Simulation summary

- OH-terminated α-cristobalite SiO₂(101) bearing 4.9 single Si–OH groups per square nanometer, surface O atom (bonded to H and Si, and to Hf of the adsorbate; donating an H bond to O; 0.1 Å below the adsorbate-free surface's top heavy atom) beside the adsorbed product of the step O-HfI3* + H2O → O-HfI2(OH)* + HI (earlier: HfI4 binds at O-H and loses I as HI), adsorbate coverage of 0.61 per nm²: r2SCAN on r2SCAN+rVV10 geometries (remark: the product may have lower forms) Bader charge of O (ground state) -1.48 e, Bader charge of O (with the core hole, counting its charge) -0.90 e
- ZnInGaO₄ (space group No. 160), magnesium substitutional on zinc (Mg_Zn), ordered crystal model, 1E20/cm3 uncharged defects, 300 K, relaxation-time approx.: PBEsol (partly with r2SCAN force constants) + T-matrix and Boltzmann transport (remark: the same calculation in r2SCAN missed its lab check; the real, disordered material conducts heat much less well) phonon frequency (below which 50% of the heat is carried) 1.6 THz, phonon mean free path (below which 50% of the heat is carried) 220 nm
- a-HfO₂ with an OH site density of 6.7 sites/nm², reaction HfCl4 → HfCl3* + Cl* at a full inhibitor layer of bis(dimethylamino)dimethylsilane (bound by SiMe2(NMe2)2 + H* → SiC4H12N* + C2H7N; 1.7 per nm²), A = 1.19 nm², P = 10 Pa: transition-state theory on optB88-vdW//r2SCAN+rVV10 (remark: not checked against measurements; includes a rearrangement of the surface; one patch of a glass that a learned potential made; the product can fall back, so it assumes a further step that takes 1 s; with estimated vibrations) log10 of the net rate per site in s⁻¹, ignoring competing reactions (150 °C) -12.0, log10 of the net rate per site in s⁻¹, ignoring competing reactions (250 °C) -9.5, log10 of the net rate per site in s⁻¹, ignoring competing reactions (350 °C) -7.8
- acetylacetone (enol) adsorbed on Ru(0001), with a quarter layer of O in hcp hollows (2×2), undissociated, 0.99 molecules/nm²: r2SCAN+rVV10 shortest bond from adsorbate O to surface Ru 2.17 Å, shortest hydrogen bond (O-H···O, from the adsorbate's H to the acceptor) 2.07 Å, largest change in O-H bond length on adsorption -0.052 Å, largest change in C-O bond length on adsorption 0.015 Å, largest change in C-C bond length on adsorption -0.013 Å